DFT results

* bare Co(0001) surface, reaction [C2H3O2]* + MoCl5 → Cl* + [C2H3O2]MoCl4* at a full inhibitor layer of acetic acid (bound by AcOH → C2H3O2* + ½ H2; 6.8 per nm²), in-plane cell area 1.47 nm², pressure of the gas 10 Pa: transition-state theory on optB88-vdW//r2SCAN+rVV10 (remark: not checked against measurements; a chelated product may be lower; a product has no bond to the surface, and might desorb; an unconfirmed saddle; each molecule is taken to wait as the bound ion; the adsorbed precursor is ionized, so this holds only at about one per cell; the product can fall back, so it assumes a further step that takes 1 s; with estimated vibrations) log10 of the net rate per site in s⁻¹, ignoring competing reactions (250 °C) -6.2, log10 of the net rate per site in s⁻¹, ignoring competing reactions (400 °C) -4.5, log10 of the net rate per site in s⁻¹, ignoring competing reactions (550 °C) -4.0